compound	symmetry	system	functional	remark	result
HfB2	P6/mmm	Fe on Hf's site, rich limits set by the pure elements or spontaneous vacancies, ignoring other compounds	optB86b-vdW on r2SCAN geometries	not checked against measurements; may not be converged with the cell's size	Fe impurity formation energy in the Hf-rich limit, referenced to bulk Fe 3.90 eV; Fe impurity formation energy in the B-rich limit, referenced to bulk Fe 0.78 eV
cubic Y2O3	-	Ge_Y–Hf_Y pair, charge 0, on the Y site with 6 O at 2.28 Å and the Y site with 6 O at 2.25 to 2.33 Å, atom: Hf with 6 O at 2.00 to 2.28 Å, part of the defect	PBEsol ΔSCF on r2SCAN geometries	such values missed their lab check, which had only other elements; the frozen core may make Hf's shifts 10 to 20% too large	Hf 4f XPS chemical shift vs. Hf on the Y site (q = +1) -0.63 eV
cubic C	Fd-3m	Ge_C–V_C pair, charge -1, spin 1/2, about C2h symmetry, nucleus: Ge with 6 C at 2.00 to 2.02 Å, part of the defect, 2.02 Å from the atom with the most spin	DD-PBE0 on HSE06 geometries	-	⁷³Ge quadrupolar coupling constant 21.5 MHz; ∫(ρ↑ − ρ↓) dV over the atom's Voronoi cell -0.002 electrons
stibnite Sb2S3	-	Na_Sb defect, Wyckoff position 4c, coordinated by 6 S at an average distance of 2.84 Å	r2SCAN+rVV10	-	Bader charge of the Na atom in charge state +2 0.85 e; Bader charge of the Na atom in charge state 0 0.87 e; Bader charge of the Na atom in charge state -2 0.86 e
gaseous BMe3(OMe2)	-	name: (dimethyl ether)trimethylboron	G0W0@ωB97X-D3(BJ)//ωB97X-D3(BJ)	-	electron binding energy of occupied level 13, numbered downward from the highest with degenerate levels taken together 17.6 eV
B solute atom at the [001] symmetric tilt Σ5 (210) grain boundary in face-centred cubic Au	-	best interstitial site found, one segregated atom per 0.76 nm² of boundary plane	DFT-r2SCAN	this method missed its lab check	energy change on moving the solute from an interstitial site in bulk Au to the segregation site -0.71 eV
amorphous Si3N4 with NH2 and NH surface densities of 4.3 and 4.3 nm⁻², respectively	-	N atom (in a molecule with no bond to the surface; bonded to 2 C and Si; one of 2 alike) of intact adsorbed SiMe2(NMe2)2, surface concentration Γ = 0.86 nm⁻²	HSE06 ΔSCF on r2SCAN+rVV10 geometries	not checked against measurements; one small patch, and a learned potential made the glass; the surface is metastable, as it has a lower form	N 1s CLS (ref.: N bonded to 2 C and 1 Si in BDMADMS gas) -0.60 eV
hydroxylated monoclinic ZrO2(-111), with 4.5 bridging OH per nm²	-	reaction O-H* + MgCp2 → O-Mg(C5H5)* + CpH (first ligand exchange), cell area 1.33 nm²	r2SCAN+rVV10	-	pre-reaction HOMO level of the slab relative to E_vac -6.53 eV; vacuum-referenced LUMO level of the slab prior to the reaction -2.10 eV; surface-normal dipole of the simulation cell at the TS minus that of the surface before reaction (positive outwards) -0.23 e Å; net charge on the reacting H atom from Hirshfeld population analysis of the transition state 0.05 e
baddeleyite-type HfO2	-	Nb_Hf–Y_Hf pair, q = +1, S = 1/2, approximately C1 symmetry	PBEsol on HSE06 geometries	-	sum of Hf atomic spin populations -0.04 electrons; sum of Nb atomic spin populations 0.00 electrons; sum of O atomic spin populations 1.05 electrons; sum of Y atomic spin populations 0.00 electrons
SiBrCH3* → CH3* + SiBr* on Mo(110)	-	-	r2SCAN+rVV10//rev-vdW-DF2	the same calculation in rev-vdW-DF2 missed its lab check	activation barrier relative to the adsorbed reactant 0.36 eV
4H-SiC	-	B_Si–Cl_C pair, 4H polytype, charge +1, spin 1/2, on the hexagonal site of C and the quasi-cubic site of Si, about C1 symmetry, nucleus: Si with 3 C at 1.83 Å, 1 Cl at 2.48 Å and 3 Si at 2.64 Å, with the most spin	DD-PBE0 on HSE06 geometries	the isotropic part lacks core polarization	isotropic part of the ²⁹Si hyperfine tensor -91.6 MHz; b(²⁹Si) (A∥ = a + 2b) -44.6 MHz
amorphous InGaZnO4	-	Ga atom (bonded to 4 O; 3.91 Å from the defect) at an O vacancy with one H 2.2 Å away (charge -1; as H on metal; the missing O was bonded to 1 Ga and 2 Zn; the metals nearest to the vacant site are Zn at 1.6 Å, Ga at 1.7 Å, Zn at 1.7 Å, Zn at 2.7 Å and Zn at 3.3 Å)	DFT-r2SCAN	not checked against measurements; a learned potential made the glass; it may ionize in a larger cell; metals trap two of the electrons, and in HSE06 such forms are almost never as stable as charge +1; without the cell's charged background, about 0.2 eV higher per unit of positive charge; with the core hole its sign may differ	Ga 1s binding energy shift without final-state effects, relative to the Ga average in the defect-free film -0.24 eV; initial-state contribution to the Ga 1s binding energy shift, referenced to the same atom with no defect present -0.28 eV